Simulation summary

CsCl-type BaO
functional: DFT-LDA
electron band mass: 0.43 m_e
lab value: BaO (phase not stated): electron mass 0.59 m_e (600 K, Hall mobility)

Pt₂Co₃Fe₄ (space group Imm2, no. 44)
functional: GGA-PBEsol
magnetization M: 1.83 Bohr magnetons per atom

BiAgSr₂ (space group P4/mmm, no. 123), initial symmetry P4/mmm, configuration 1
functional: rSCAN
average DOS within approximately ±0.2 eV of the Fermi level: 0.496 states/eV per atom
avg. Fermi velocity vF: 6.702 10⁵ m/s

Mo₃VS₇Se (space group Cm, no. 8), -3% [001] uniaxial strain
functional: r2SCAN+D3(BJ)
average DOS within approximately ±0.4 eV of the Fermi level: 0.302 states/eV per atom
elastic strain energy: 10.74 meV/atom
uniaxial stress (+ tensile, − compressive): -6.447 GPa

ordered AlTa₀.₅Nb₀.₅O₄ (space group Cm, no. 8), (100) plane strained biaxially by -3%, remaining dimensions unchanged
functional: SevenNet-0+D3(BJ) (machine-learned potential)
elastic strain energy: 30.95 meV/atom
average in-plane stress (tensile positive): -14.73 GPa

BiInO3 (space group Pna21)
functional: r²SCAN
median energy of optical transitions: 6.462 eV

Al₃In₄P₅As₂ (space group R3m, no. 160), under 2 GPa
functional: HSE
calculated direct band gap: 1.915 eV

Cd₃STe₂ (space group Imm2, no. 44)
functional: r²SCAN
average volume per atom: 31.7 Å^3/atom

FeAu (space group R-3m), no spin
functional: r²SCAN
average DOS within approximately ±0.4 eV of the Fermi level: 2.054 states/eV per atom
energy relative to the ferromagnetically initialized state: 1569 meV per Fe atom

SnPtZrSe₆ (space group P3m1, no. 156)
functional: r2SCAN+rVV10
formation energy per atom: -0.82 eV per atom

NbHf₂CrN₄ (space group I4̄m2, no. 119), fixed CrTi₂NbN₄ cell
functional: PBEsol+DMFT
largest long-lived d-shell local moment in the paramagnetic state: 2.278 μB
maximum short-time (τ = 0) d-shell moment: 2.706 μB

Ga₂BN₃ (space group Imm2, no. 44), under 7.5 GPa
functional: GAM
reciprocal of the direction-averaged inverse hole effective mass: 0.499 m_e

BeSnPBi (space group Cc)
functional: HSE
remark: without LO-TO splitting
highest phonon wavenumber at q = 0 (without LO–TO splitting): 592 cm⁻¹

ordered In₀.₅Al₀.₅BP₂ (space group P3m1, no. 156)
functional: PET-MAD-S 1.6 (machine-learned potential)
average volume per atom: 16.9 Å^3/atom

AlCo₂Ta (space group Fm3̄m, no. 225), -2% isotropic strain within the (110) plane
functional: vdW-DF-cx
calculated VBM–CBM gap: 0.00 eV

IrFeCaGe₂ (space group C2, no. 5)
functional: PET-OMat-S (machine-learned potential)
transverse acoustic velocity vT in polycrystalline form: 2.574 km s⁻¹
Debye temperature (elastic): 328.2 K

Ni₂Mn (space group P2₁/m, no. 11)
functional: HSE12s
remark: doubtful: the cells may be in different spin or electronic states, so their differences needn't come from the stated change
average DOS within approximately ±0.4 eV of the Fermi level: 0.322 states/eV per atom
spin polarization P close to the Fermi level: -23.31 %
maximum site-projected spin moment: 4.291 μB

GaPdCr₆ (space group Pm3̄, no. 200)
functional: PET-OMat-S (machine-learned potential)
isotropic aggregate VP: 6.296 km s⁻¹
transverse acoustic velocity vT in polycrystalline form: 3.163 km s⁻¹
Debye temperature (elastic): 457.0 K

TiGeSe (space group P4/nmm, no. 129)
functional: GGA-PBEsol
formation energy per atom: -0.87 eV per atom

wurtzstannite SnZnCu₂S₄
functional: HSE
calculated VBM–CBM gap: 1.41 eV

C₈H₆BrN₃O₂ (space group P1̄, no. 2), under 2 GPa
functional: rVV10
remark: without LO-TO splitting
highest phonon wavenumber at q = 0 (without LO–TO splitting): 3116 cm⁻¹

Pt₂Fe₃ (space group P3̄m1, no. 164)
functional: mBEEF
magnetization M: 2.12 Bohr magnetons per atom

ordered In₀.₅Ga₀.₅P₀.₅As₀.₅ (space group Cm, no. 8), +1% [001] uniaxial strain
functional: MACE-MPA-0 (machine-learned potential)
average volume per atom: 25.3 Å^3/atom

V₂N (space group P4₂/mnm, no. 136)
functional: PET-MAD-S 1.6 (machine-learned potential)
formation energy per atom: -1.07 eV per atom
lab value: V2N (P-31m): formation enthalpy -264.5 kJ/mol (298 K)